## InGaZnO4 (R3m) containing 1.4×10²¹ cm⁻³ of S_O defects (2.78% of O sites), Ga and Zn in separate layers, periodic neutral dopants, site beside 1 Ga and 3 Zn, undoped r2SCAN lattice, site symmetry m, no SOC
TASK on r2SCAN geometries results
remark: not checked against measurements; another form is close in energy, and other methods may prefer it
shift of the valence band edge on doping (aligned at the host's cores): 0.243 eV
spectral weight kept by the valence band edge: 60 %
share of the valence band edge on S: 21 %
shift of the conduction band edge on doping (aligned at the host's cores): 0.082 eV
spectral weight kept by the conduction band edge: 97 %
share of the conduction band edge on S: 1.2 %

## F-43m phase of GaSb with Mg-for-Ga substitution at 6.25% of the Ga positions (doping level 1.1×10²¹ cm⁻³), neutral dopants in a periodic supercell, lattice constants fixed at the undoped r2SCAN+rVV10 values, without SOC
LAK on r2SCAN geometries results
remark: not checked against measurements
shift of the valence band edge on doping (aligned at the host's cores): 0.095 eV
spectral weight kept by the valence band edge: 97 %
share of the valence band edge on Mg: 0.6 %
shift of the conduction band edge on doping (aligned at the host's cores): 0.148 eV
spectral weight kept by the conduction band edge: 85 %
share of the conduction band edge on Mg: 0.2 %

## F-43m phase of GaSb with C-for-Sb substitution at 6.25% of the Sb positions (doping level 1.1×10²¹ cm⁻³), neutral dopants in a periodic supercell, lattice constants fixed at the undoped r2SCAN+rVV10 values, without SOC
TASK on r2SCAN geometries results
remark: not checked against measurements
shift of the valence band edge on doping (aligned at the host's cores): 0.015 eV
spectral weight kept by the valence band edge: 91 %
share of the valence band edge on C: 2.3 %
shift of the conduction band edge on doping (aligned at the host's cores): -0.479 eV
spectral weight kept by the conduction band edge: 80 %
share of the conduction band edge on C: 5.4 %

## In2O3 (Ia-3) with Pb on 6.25% of the In sites (1.9×10²¹ cm⁻³), periodic array of neutral dopants, site beside 6 O, at the undoped r2SCAN lattice, site symmetry 2, no spin-orbit coupling
TASK on r2SCAN geometries results
remark: not checked against measurements; another form is close in energy, and other methods may prefer it; its carriers are neither clearly free nor bound
shift of the valence band edge on doping (aligned at the host's cores): -0.023 eV
spectral weight kept by the valence band edge: 99 %
share of the valence band edge on Pb: 0.7 %
spin splitting of the valence band edge (minority minus majority): 0.046 eV

## R3m InGaZnO4 with Sb substituted for 4% of the Zn atoms (4.9×10²⁰ cm⁻³), Ga and Zn on separate crystal planes, periodically arranged neutral dopants, cell fixed to the undoped r2SCAN one, site point group m, spin-orbit interaction omitted
r2SCAN meta-GGA results
remark: not checked against measurements
shift of the valence band edge on doping (aligned at the host's cores): -0.031 eV
spectral weight kept by the valence band edge: 89 %
share of the valence band edge on Sb: 0.0 %
shift of the conduction band edge on doping (aligned at the host's cores): 0.267 eV
spectral weight kept by the conduction band edge: 67 %
share of the conduction band edge on Sb: 9.9 %

## MgZnO2 (Pmc21) with In on 6.25% of the Zn sites (1.3×10²¹ cm⁻³), ordered alloy, periodic array of neutral dopants, at the undoped r2SCAN lattice, no spin-orbit coupling
HSE06 on r2SCAN geometries results
remark: not checked against measurements
shift of the valence band edge on doping (aligned at the host's cores): -0.051 eV
spectral weight kept by the valence band edge: 95 %
share of the valence band edge on In: 0.1 %
shift of the conduction band edge on doping (aligned at the host's cores): -0.380 eV
spectral weight kept by the conduction band edge: 96 %
share of the conduction band edge on In: 11 %

## AlP:Sn (F-43m, N_Sn = 3.8×10²⁰ cm⁻³, 1.56% of Al sites), neutral dopants in a periodic supercell, undoped r2SCAN lattice parameters, without SOC
r2SCAN meta-GGA results
remark: not checked against measurements
shift of the valence band edge on doping (aligned at the host's cores): -0.019 eV
spectral weight kept by the valence band edge: 99 %
share of the valence band edge on Sn: 0.3 %
shift of the conduction band edge on doping (aligned at the host's cores): -0.034 eV
spectral weight kept by the conduction band edge: 99 %
share of the conduction band edge on Sn: 3.0 %

## Fd-3m diamond doped to a level of 5.5×10²¹/cm³ by replacing 3.12% of its C with B, neutral dopants in a periodic supercell, undoped r2SCAN lattice parameters, without SOC
LAK on r2SCAN geometries results
remark: not checked against measurements
shift of the valence band edge on doping (aligned at the host's cores): 0.413 eV
spectral weight kept by the valence band edge: 94 %
share of the valence band edge on B: 6.2 %
shift of the conduction band edge on doping (aligned at the host's cores): 0.263 eV
spectral weight kept by the conduction band edge: 98 %
share of the conduction band edge on B: 2.2 %